Computed values

crystal & symmetry & method & result \\
\hline
LiAgPa2S6 & R3 & r²SCAN & electron DOS effective mass 3.7 mₑ; N$_c$ at room temperature 1.8e+20 per cm³; CB1–CB2 separation 0.02 eV; effective mass of a hole (m*$_h$) 1.8 mₑ; valence band DOS mass 5.3 mₑ; effective valence band density of states (300 K) 3e+20 per cm³ \\
triclinic CaLa$_3$Ir & P$\bar{1}$ & r²SCAN & bare plasma frequency ω$_{pl}$ 1.92 eV; r.m.s. Fermi speed 2.24 ×10⁵ m/s; interconnect figure of merit ρλ 32.2 ×10⁻¹⁶ Ω m²; minimum plasma energy ħω_p 1.71 eV; maximum plasma frequency 2.13 eV; resistivity scaling figure of merit ρλ for the best axis 27.6 ×10⁻¹⁶ Ω m² \\